First-principles data

HgCaCs2F6 [No. 146] / DFT-HSE06 / theoretical smallest valence-to-conduction band separation at the same k-point: 5.30 eV / theoretical band gap including spin-orbit coupling: 5.12 eV
AuCsTe [No. 51] / HSEsol / theoretical smallest valence-to-conduction band separation at the same k-point: 1.71 eV / theoretical band gap including spin-orbit coupling: 1.57 eV / D_calc: 6.49 g/cc / signed distance to the hull of all other phases (positive above): -50 meV/atom
LiAc2TaO6 [R-3] / PBE0 / theoretical smallest valence-to-conduction band separation at the same k-point: 6.70 eV / theoretical band gap including spin-orbit coupling: 6.61 eV / D_calc: 9.25 g/cc
CsAlSi3As4 [P2] / DFT-HSE06 / theoretical smallest valence-to-conduction band separation at the same k-point: 1.75 eV / theoretical band gap including spin-orbit coupling: 1.69 eV
Y2TeO6 [No. 150] / DFT-HSE06 / theoretical smallest valence-to-conduction band separation at the same k-point: 5.42 eV / D_calc: 5.44 g/cc / signed distance to the hull of all other phases (positive above): -122 meV/atom
Zn9Se8Cl2 [No. 137] / DFT-HSE06 / theoretical smallest valence-to-conduction band separation at the same k-point: 2.66 eV
MgGe2SeCl4 [P3m1] / DFT-HSE06 / theoretical smallest valence-to-conduction band separation at the same k-point: 2.72 eV / theoretical band gap including spin-orbit coupling: 2.56 eV
ordered Mg0.7Zn0.3O [No. 187] / DFT-HSE06 / theoretical smallest valence-to-conduction band separation at the same k-point: 4.42 eV / D_calc: 3.93 g/cc / signed distance to the hull of all other phases (positive above): 54 meV/atom
In3AlO6 [R3] / DFT-HSE06 / theoretical smallest valence-to-conduction band separation at the same k-point: 3.49 eV / theoretical band gap including spin-orbit coupling: 3.39 eV
Mg2MnN2 [Immm] / DFT-HSE06 / theoretical smallest valence-to-conduction band separation at the same k-point: 0.49 eV
Cd4Te2SeS [No. 160] / DFT-HSE06 / theoretical smallest valence-to-conduction band separation at the same k-point: 0.90 eV / theoretical band gap including spin-orbit coupling: 0.60 eV
Ti8Mn6O25 [No. 221] / r²SCAN+rVV10 / theoretical smallest valence-to-conduction band separation at the same k-point: 2.42 eV
Be2CuP2N5 [No. 20] / DFT-r2SCAN / theoretical smallest valence-to-conduction band separation at the same k-point: 2.35 eV
MnZnO2 [No. 122] / DFT-HSE06 / theoretical smallest valence-to-conduction band separation at the same k-point: 2.13 eV / D_calc: 5.04 g/cc / signed distance to the hull of all other phases (positive above): 16 meV/atom
RbNa3Lu4Hf2O12 [C2/m] / DFT-HSE06 / theoretical smallest valence-to-conduction band separation at the same k-point: 5.84 eV
Nb3BiAg3Na9O16 [No. 160] / r²SCANh / theoretical smallest valence-to-conduction band separation at the same k-point: 1.37 eV / D_calc: 5.20 g/cc / signed distance to the hull of all other phases (positive above): 53 meV/atom